At the PBEsol level, RaI4 (space group P-1) shows an E_f of -1.30 eV per atom.
At the r2SCAN level, VIr2Te4Se2 (space group Cm) shows an E_f of -0.40 eV per atom.
At the PBEsol level, Al3In3PAs5 (space group P1) shows an E_f of -0.31 eV per atom.
According to MS-PBEl, ordered AlP0.5As0.5 (space group R-3m) (remark: doubtful: it includes the strain energy of another functional's geometry) has an E_f of -0.28 eV per atom.